Simulation summary

cubic Cu6SnWSe8 in F-43m by r2SCAN → per-axis rms displacement of Cu atoms from equilibrium at 298 K 0.125 Å, per-axis rms displacement of Sn atoms from equilibrium at 298 K 0.098 Å, per-axis rms displacement of W atoms from equilibrium at 298 K 0.089 Å, per-axis rms displacement of Se atoms from equilibrium at 298 K 0.104 Å
monoclinic C12H6CdF2N2O4 in C2/c by r2SCAN+rVV10 (remark: without LO-TO splitting) → ω_max(Γ) 3247 cm⁻¹
orthorhombic BiScO4 in Cmmm, p-type conduction by r2SCAN + spin-orbit coupling (remark: The undoped crystal's own electrons and holes change the coefficient by 10 μV/K or more up to 10¹⁹ per cm³ at 900 K, and the second set's often at heavier doping and lower temperature too. Those values, of which some even have their sign reversed, hang on the gap, and on giving electrons and holes the same relaxation time. r2SCAN usually makes a gap too narrow. HSE06 gives these bands a gap of 1.80 eV) → Seebeck coefficient S at T = 300 K and doping concentration 1e+18 cm⁻³ 564 uV/K, Seebeck coefficient S at T = 300 K and doping concentration 1e+19 cm⁻³ 367 uV/K, Seebeck coefficient S at T = 300 K and doping concentration 1e+20 cm⁻³ 181 uV/K, Seebeck coefficient S at T = 300 K and doping concentration 1e+21 cm⁻³ 55 uV/K
tetragonal InPS4 in I-4, T/K = 300 by r2SCAN → frequency below which phonons contribute 50% of κL in 100 nm grains 46 cm⁻¹, frequency below which phonons contribute 90% of κL in 100 nm grains 71 cm⁻¹